First-principles data

Compound  Space group  Method  Computed Eg^dir [eV]
ordered Ge0.75Si0.25O2  No. 12  HSE06  4.122